Formula & System & Functional & Remark & Isotropic ⁹⁵Mo hyperfine coupling a [MHz] & Anisotropic ⁹⁵Mo hyperfine constant b (A∥ = a + 2b) [MHz] \\
\hline
baddeleyite (ZrO2) & Mo replacing Zr, charge -1, spin 3/2, about C1 symmetry, nucleus: Mo with 6 O at 2.03 to 2.25 Å, part of the defect and with the most spin & r2SCAN on HSE06 geometries & transition-metal guests' couplings missed their lab check; the orbital term is left out, and may be large & 87.8 & -1.78 \\